First-principles data

Calculations on NaLuPd6O8 [Pm-3, #200] (r2SCAN-relaxed structure) with r²SCAN + Boltzmann transport with a constant relaxation time (remark: this method missed its lab check on Hall coefficients for a constant mean free path; it has a gap, or nearly one, in some functional, so may be no metal) yield a low-field ordinary Hall constant at 295 K (positive if hole-like) of 27.3 ×10⁻¹⁰ m³/C.

Calculations on adsorbed NH2 on the (10-11) surface of ruthenium (cell cross-section 0.93 nm^2) with RPBE//rev-vdW-DF2 yield an average formation energy per adsorbed species at 1.1 per square nanometre, relative to NH3 and H2 in the gas phase of -0.47 eV, an average formation energy per adsorbed species at 4.3 per square nanometre, relative to NH3 and H2 in the gas phase of -0.42 eV, an average formation energy per adsorbed species at 7.6 per square nanometre, relative to NH3 and H2 in the gas phase of -0.24 eV, an average formation energy per adsorbed species at 9.7 per square nanometre, relative to NH3 and H2 in the gas phase of -0.14 eV, an average formation energy per adsorbed species at 10.8 per square nanometre, relative to NH3 and H2 in the gas phase of 0.02 eV and an average formation energy per adsorbed species at 11.9 per square nanometre, relative to NH3 and H2 in the gas phase of 0.20 eV.